Formula; Symmetry; Case; Functional; Remark; Result
GaAlAsP; No. 160; -; HSE; -; E_form -0.58 eV/atom
ordered MoTe1.5Se0.5; No. 156; (0001) slab; HSE06, as a correction to r2SCAN+rVV10; -; "ionization energy I from DFT-HSE06 4.53 eV; E_vac − EC (HSE06) 3.77 eV"
ZrMoN; No. 129; (001) slab; r²SCAN; on (001), with the saddle 0.31 eV below the gas; r²SCAN barrier height Eb for dissociative chemisorption of gaseous H2O 0.00 eV
HgZn2Se3; No. 9; Se-site As; the study of a defect (r2SCAN+rVV10, against HSE06's band edges, with one trapped carrier's self-interaction removed); -; "E_form (mid-gap Fermi level, growth conditions favoring the defect) 1.01 eV; defect formation energy E_f (most stable site, EF at mid-gap, growth conditions favoring the defect) 1.01 eV"